Simulation summary

formula & space group & case & theory & remark & result \\
\hline
PbZn4SSe4 & I-4m2 & - & DFT (PBEsol) & - & hole eff. mass (directional harmonic avg.) 0.735 m₀ \\
BaSrCa2I8 & Immm & - & PBEsol+D3(BJ) & - & calculated band-gap energy 3.27 eV \\
ordered PbCdS$_{1.5}$Se$_{0.5}$ & R$\bar{3}$m & strained +1.2% in shear between [1$\bar{1}$00] and [0001] & hybrid DFT (HSE06) & without LO-TO splitting & highest optical phonon frequency at Γ 251 cm⁻¹ \\
Au$_6$In & P4/mmm & - & DFT (LDA) & - & atomic volume 18.6 A^3/atom \\